DFT results

## amorphous HfO2 with 6.7 OH/nm², reaction Hf(NEtMe)4 → HfC12H32N4(H)* (in which the surface's O-H bond parts, with what it took from the surface in brackets; Hf(NEtMe)4 = tetrakis(ethylmethylamido)hafnium) at a full inhibitor layer of trimethoxy(propyl)silane (bound by Si(nPr)(OMe)3 + H* → SiC5H13O2* + CH4O; 2.5 per nm²), less one molecule per cell,, surface cell area 1.19 nm², p = 10 Pa
transition-state theory on HSE06-D3(BJ)//r²SCAN+rVV10 results
remark: not checked against measurements; crowded by its periodic images; one patch of a glass that a learned potential made; the product can fall back, so it assumes a further step that takes 1 s; with estimated vibrations
common logarithm of the net per-site reaction rate in s⁻¹ at 150 °C, competition from other reactions ignored: -10.5
common logarithm of the net per-site reaction rate in s⁻¹ at 250 °C, competition from other reactions ignored: -12.0
common logarithm of the net per-site reaction rate in s⁻¹ at 350 °C, competition from other reactions ignored: -13.0

## bare Ru(0001), reaction Hf(NMe2)4 → C8H23HfN4* + H* (by C-H scission; Hf(NMe2)4 = tetrakis(dimethylamido)hafnium) at a full inhibitor layer of 1,3-diisopropylimidazol-2-ylidene (bound by IiPr → C9H15N2* + ½ H2; 1.9 per nm²), 1.57 nm² cell, gas at 10 Pa
transition-state theory on optB88-vdW//r²SCAN+rVV10 results
remark: not checked against measurements; a product has no bond to the surface, and might desorb; assumes that the H is carried off; with estimated vibrations
common logarithm of the net per-site reaction rate in s⁻¹ at 150 °C, competition from other reactions ignored: -12.6
common logarithm of the net per-site reaction rate in s⁻¹ at 250 °C, competition from other reactions ignored: -11.5
common logarithm of the net per-site reaction rate in s⁻¹ at 350 °C, competition from other reactions ignored: -10.7